Simulation summary

| crystal | case | theory | remark | result |
|---|---|---|---|---|
| Mo(NH2)Br* dissociation to Mo(NH2)* and Br* on the Mo/N termination of β-Mo2N(001) | - | harmonic transition-state theory on RPBE//rev-vdW-DF2 | the program warned about an electronic state | log10 k_f(200 °C) in s⁻¹ 5.7; log10 k_f(300 °C) in s⁻¹ 6.9; log10 k_f(400 °C) in s⁻¹ 7.8 |
| the reaction Ru(PhEt)(chd)* → Ru(cyclo[C(CHCH3)CHCHCHCHCH])(chd)* + H* on Ru(0001) precovered with 7.5 O per nm² | 1.59 nm² cell, PhEt: ethylbenzene, chd: 1,3-cyclohexadiene | harmonic transition-state theory on rev-vdW-DF2 | this method missed its lab check on clean surfaces' barriers; may be too fast, as any rise to the separated fragments isn't counted | log10 k_f(200 °C) in s⁻¹ 9.9; log10 k_f(300 °C) in s⁻¹ 10.4; log10 k_f(400 °C) in s⁻¹ 10.7 |
| the reaction AlBrI* → AlBr* + I* on Al-terminated Al3Ta(110) | - | harmonic transition-state theory on optB88-vdW//rev-vdW-DF2 | the same calculation in rev-vdW-DF2 missed its lab check on barriers | log10 k_f(200 °C) in s⁻¹ 6.6; log10 k_f(300 °C) in s⁻¹ 7.6; log10 k_f(400 °C) in s⁻¹ 8.3 |
| CF2(ads) → CF(ads) + F(ads) on the Ir(111) surface | - | harmonic transition-state theory on optB88-vdW//rev-vdW-DF2 | the same calculation in rev-vdW-DF2 missed its lab check on barriers | log10 k_f(200 °C) in s⁻¹ 9.4; log10 k_f(300 °C) in s⁻¹ 10.0; log10 k_f(400 °C) in s⁻¹ 10.4; lg(k_rev/s⁻¹) at 300 °C, site-normalised, unit coverages 4.7 |
| AlH(CH3)2I(ads) → AlH(CH3)I(ads) + CH3(ads) on Al3Ti(110) with Al termination | - | harmonic transition-state theory on optB88-vdW//rev-vdW-DF2 | the same calculation in rev-vdW-DF2 missed its lab check on barriers; a bond is so stretched that an adsorbate may be little more than its pieces; only an estimate, as no saddle converged | log10 k_f(200 °C) in s⁻¹ 9.8; log10 k_f(300 °C) in s⁻¹ 10.2; log10 k_f(400 °C) in s⁻¹ 10.5 |
| reaction HN(CH3)2* → N(CH3)2* + H* on Si-terminated tetragonal MoSi2(112) precovered with 2.4 N(CH3)2 per nm² | A = 1.24 nm² | harmonic transition-state theory on optB88-vdW//rev-vdW-DF2 | the same calculation in rev-vdW-DF2 missed its lab check on clean surfaces' barriers | log10 k_f(200 °C) in s⁻¹ 3.5; log10 k_f(300 °C) in s⁻¹ 5.2; log10 k_f(400 °C) in s⁻¹ 6.4; lg(k_rev/s⁻¹) at 300 °C, site-normalised, unit coverages 1.4 |
| the reaction CHNH* → HCN* + H* on Co(0001) | - | harmonic transition-state theory on rev-vdW-DF2 | this method missed its lab check on barriers | log10 k_f(200 °C) in s⁻¹ 3.1; log10 k_f(300 °C) in s⁻¹ 4.9; log10 k_f(400 °C) in s⁻¹ 6.2; lg(k_rev/s⁻¹) at 300 °C, site-normalised, unit coverages 0.8 |
| SiBr3Cl(ads) → SiBr2Cl(ads) + Br(ads) on Si-terminated TaSi2(10-12) | - | harmonic transition-state theory on optB88-vdW//rev-vdW-DF2 | the same calculation in rev-vdW-DF2 missed its lab check on barriers | log10 k_f(200 °C) in s⁻¹ 8.7; log10 k_f(300 °C) in s⁻¹ 9.4; log10 k_f(400 °C) in s⁻¹ 9.9; lg(k_rev/s⁻¹) at 300 °C, site-normalised, unit coverages -1.5; common logarithm of the reaction probability per molecule striking the surface from the gas at 300 °C -2.5 |
| H loss from CH2NH* to give CH2N* and H* on the Si-terminated (210) facet of HfSi (axis convention b < c < a) | - | harmonic transition-state theory on r2SCAN+rVV10//rev-vdW-DF2 | the same calculation in rev-vdW-DF2 missed its lab check on barriers | log10 k_f(200 °C) in s⁻¹ 3.3; log10 k_f(300 °C) in s⁻¹ 5.1; log10 k_f(400 °C) in s⁻¹ 6.3; lg(k_rev/s⁻¹) at 300 °C, site-normalised, unit coverages 1.9; common logarithm of the reaction probability per molecule striking the surface from the gas at 300 °C 0.0 |
| SiHCl3* → SiHCl2* + Cl* on Co/Si-terminated CoSi2(110) | - | harmonic transition-state theory on RPBE//rev-vdW-DF2 | it probably has a faster way to split; the reactant is unbound in this method, so this means little | log10 k_f(200 °C) in s⁻¹ 5.2; log10 k_f(300 °C) in s⁻¹ 6.4; log10 k_f(400 °C) in s⁻¹ 7.2 |
| the reaction Sc(CH3NC(CH3)NCH2)(Me-amd)2* → Sc(Me-amd)2* + CH3NC(CH3)NCH2* on Sc/Si-terminated ScSi(010) (axes c < a < b) | Me-amd: N,N'-dimethylacetamidinate | harmonic transition-state theory on r2SCAN+rVV10//rev-vdW-DF2 | the same calculation in rev-vdW-DF2 missed its lab check on barriers; the program warned about an electronic state | log10 k_f(200 °C) in s⁻¹ 3.6; log10 k_f(300 °C) in s⁻¹ 5.0; log10 k_f(400 °C) in s⁻¹ 6.0; lg(k_rev/s⁻¹) at 300 °C, site-normalised, unit coverages 2.5 |
| the reaction CH3CH* → CH2CH* + H* on Si-terminated MnP-type RhSi(011) (axes b < a < c) | - | harmonic transition-state theory on r2SCAN+rVV10//rev-vdW-DF2 | the same calculation in rev-vdW-DF2 missed its lab check on barriers | log10 k_f(200 °C) in s⁻¹ 4.1; log10 k_f(300 °C) in s⁻¹ 5.6; log10 k_f(400 °C) in s⁻¹ 6.7; lg(k_rev/s⁻¹) at 300 °C, site-normalised, unit coverages 5.8 |
| SiHCl3(ads) → SiHCl2(ads) + Cl(ads) on Si-terminated tetragonal WSi2(112) | - | harmonic transition-state theory on RPBE//rev-vdW-DF2 | the reactant is unbound in this method, so this means little | log10 k_f(200 °C) in s⁻¹ 5.0; log10 k_f(300 °C) in s⁻¹ 6.2; log10 k_f(400 °C) in s⁻¹ 7.1 |
| the reaction Al(CH3CH(CH2)CH3)Cl2* → Al(CH3CH(CH2)CH3)Cl* + Cl* on Al/Sc-terminated Al3Sc(111) | - | harmonic transition-state theory on r2SCAN+rVV10//rev-vdW-DF2 | the same calculation in rev-vdW-DF2 missed its lab check on barriers | log10 k_f(200 °C) in s⁻¹ 11.3; log10 k_f(300 °C) in s⁻¹ 11.5; log10 k_f(400 °C) in s⁻¹ 11.7; lg(k_rev/s⁻¹) at 300 °C, site-normalised, unit coverages 9.5; common logarithm of the reaction probability per molecule striking the surface from the gas at 300 °C 0.0 |
| C6* (chain) → CCCCC* + C* on Mo(110) | chain-C6: a chain of bare carbon atoms | harmonic transition-state theory on r2SCAN+rVV10//rev-vdW-DF2 | the same calculation in rev-vdW-DF2 missed its lab check on barriers | log10 k_f(200 °C) in s⁻¹ -3.2; log10 k_f(300 °C) in s⁻¹ -0.3; log10 k_f(400 °C) in s⁻¹ 1.8; lg(k_rev/s⁻¹) at 300 °C, site-normalised, unit coverages -1.3 |
| surface reaction of acac ligands with adsorbed NH3 to adsorbed Hacac and NH2 on Cu(111) | Hacac: acetylacetone (enol), acac: acetylacetonate | harmonic transition-state theory on RPBE//rev-vdW-DF2 | a lower minimum lies just before the saddle | log10(k_f/s⁻¹) at 200 °C, per site at unit coverages 5.4; log10(k_f/s⁻¹) at 300 °C, per site at unit coverages 6.5; log10(k_f/s⁻¹) at 400 °C, per site at unit coverages 7.3 |
| reaction Al(CH3CH(CH2)CH3)(CH2CHCH2)* → Al(CH3CH(CH2)CH3)* + CH2CHCH2* on Al/Ir-terminated IrAl(110) | - | harmonic transition-state theory on RPBE//rev-vdW-DF2 | - | log10 k_f(200 °C) in s⁻¹ 9.9; log10 k_f(300 °C) in s⁻¹ 10.4; log10 k_f(400 °C) in s⁻¹ 10.7; lg(k_rev/s⁻¹) at 300 °C, site-normalised, unit coverages 3.9 |
| the reaction Al(CH3)2Cl* → Al(CH3)Cl* + CH3* on Al/Co-terminated CoAl(110) | - | harmonic transition-state theory on rev-vdW-DF2 | this method missed its lab check on barriers; it probably has a faster way to split | log10 k_f(200 °C) in s⁻¹ 9.9; log10 k_f(300 °C) in s⁻¹ 10.2; log10 k_f(400 °C) in s⁻¹ 10.5; lg(k_rev/s⁻¹) at 300 °C, site-normalised, unit coverages 4.9; common logarithm of the reaction probability per molecule striking the surface from the gas at 300 °C 0.0 |
| the reaction Ni(CH2CHCH2)(Cp)* → Ni(CH2CHCH)(Cp)* + H* on Ni/Si-terminated NiSi(111) precovered with 2.6 Si per nm² | 1.16 nm² cell | harmonic transition-state theory on optB88-vdW//rev-vdW-DF2 | the same calculation in rev-vdW-DF2 missed its lab check on clean surfaces' barriers; may be too fast, as any rise to the separated fragments isn't counted | log10 k_f(200 °C) in s⁻¹ 3.6; log10 k_f(300 °C) in s⁻¹ 5.3; log10 k_f(400 °C) in s⁻¹ 6.5; common logarithm of the reaction probability per molecule striking the surface from the gas at 300 °C 0.0 |
| the reaction Rh(CH2CHCH2)2(CH2CHCH)* → Rh(CH2CHCH2)2* + CH2CHCH* on Rh(111) | - | harmonic transition-state theory on RPBE//rev-vdW-DF2 | the saddle has no imaginary mode on a rigid slab | log10 k_f(200 °C) in s⁻¹ 11.8; log10 k_f(300 °C) in s⁻¹ 12.0; log10 k_f(400 °C) in s⁻¹ 12.2; lg(k_rev/s⁻¹) at 300 °C, site-normalised, unit coverages 8.4 |
| Ti(CH3)Cl3* + H* → TiCl3* + CH4* over the Al-terminated γ-TiAl (110) surface | - | harmonic transition-state theory on RPBE//rev-vdW-DF2 | a much lower path may exist | log10(k_f/s⁻¹) at 200 °C, per site at unit coverages 0.0; log10(k_f/s⁻¹) at 300 °C, per site at unit coverages 2.4; log10(k_f/s⁻¹) at 400 °C, per site at unit coverages 4.0 |
| loss of one I atom from adsorbed SiCl3I to the surface, forming SiCl3* and I*, on Si-terminated TiSi2 (C54) (111) | - | harmonic transition-state theory on RPBE//rev-vdW-DF2 | the reactant is unbound in this method, so this means little | log10 k_f(200 °C) in s⁻¹ 8.0; log10 k_f(300 °C) in s⁻¹ 8.8; log10 k_f(400 °C) in s⁻¹ 9.4 |
| MoOI4(ads) → MoOI3(ads) + I(ads) on Si-terminated Mo3Si(110) | - | harmonic transition-state theory on rev-vdW-DF2 | this method missed its lab check on barriers | log10 k_f(200 °C) in s⁻¹ 11.0; log10 k_f(300 °C) in s⁻¹ 11.2; log10 k_f(400 °C) in s⁻¹ 11.4; lg(k_rev/s⁻¹) at 300 °C, site-normalised, unit coverages 0.9; common logarithm of the reaction probability per molecule striking the surface from the gas at 300 °C 0.0 |
| CH2CNH(ads) → CH2CN(ads) + H(ads) on Al-terminated RuAl(100) | - | harmonic transition-state theory on optB88-vdW//rev-vdW-DF2 | the same calculation in rev-vdW-DF2 missed its lab check on barriers | log10 k_f(200 °C) in s⁻¹ -1.3; log10 k_f(300 °C) in s⁻¹ 1.4; log10 k_f(400 °C) in s⁻¹ 3.2; lg(k_rev/s⁻¹) at 300 °C, site-normalised, unit coverages 0.7; common logarithm of the reaction probability per molecule striking the surface from the gas at 300 °C 0.0 |